First-principles data

At the PBE+D3(BJ) level, AgH4O4Y in P2/m (remark: doubtful) shows a hole eff. mass (directional harmonic avg.) of 2.413 m_0.

According to LDA, HgS4Zn3 in P3m1 (-0.75% biaxial strain in the (0001) plane) has a hole eff. mass (directional harmonic avg.) of 0.372 m_0.

At the PBEsol level, Cu3LiO2 in R-3m (at 2.5 GPa) shows a hole eff. mass (directional harmonic avg.) of 0.459 m_0.

At the PBEsol level, Al2O9Sc3Y in P3m1 shows a hole eff. mass (directional harmonic avg.) of 2.136 m_0.

At the PBE level, AlB3N2P2 in P3m1 shows a hole eff. mass (directional harmonic avg.) of 0.385 m_0.

According to PBEsol, Sr2BN2Cl in R-3m (remark: doubtful) has a hole eff. mass (directional harmonic avg.) of 3.314 m_0.

At the SCAN level, AsGe2P3Zn2 in C2 (at 4.5 GPa) shows a hole eff. mass (directional harmonic avg.) of 0.215 m_0.

At the r2SCAN level, BaO6PbZr2 in Pmm2 (+1% biaxial strain in the (001) plane) (remark: doubtful) shows a hole eff. mass (directional harmonic avg.) of 1.697 m_0.

According to MS2, Ag3InLi4S4 in P-43m has a hole eff. mass (directional harmonic avg.) of 1.242 m_0.

According to revPBE+D3(BJ), Cs2O in R-3m (remark: doubtful: it relaxed to a cell whose proportions differ from the given one's by over 8%) has a hole eff. mass (directional harmonic avg.) of 2.719 m_0.

According to PBE, h-boron nitride (-2.4% uniaxial strain along [11-20]) (remark: doubtful) has a hole eff. mass (directional harmonic avg.) of 0.952 m_0.

At the PBEsol level, HfO8Zr3 in Pm (-2.4% biaxial strain in the (001) plane) shows a hole eff. mass (directional harmonic avg.) of 1.874 m_0, an E(ε) − E(0) of 12.70 meV/atom and a direction-averaged in-plane stress σip (positive for tension) of -7.393 GPa.

At the optB86b-vdW level, HfO6Zr2 in P-3m1 (at 2 GPa) shows a hole eff. mass (directional harmonic avg.) of 0.723 m_0.

At the PBEsol level, AlInN3Y in P2_1 (+3.6% shear strain between [100] and [010]) shows a hole eff. mass (directional harmonic avg.) of 1.895 m_0, an E(ε) − E(0) of 3.849 meV/atom and a stress in shear of 2.421 GPa.

At the PBE level, AgCl3Li2 in Immm (+2.4% biaxial strain in the (100) plane) (remark: doubtful) shows a hole eff. mass (directional harmonic avg.) of 1.333 m_0.

According to PBEsol, Ba2TiSnO6 in Amm2 (+0.8% uniaxial strain along [100]) (remark: doubtful) has a hole eff. mass (directional harmonic avg.) of 1.115 m_0.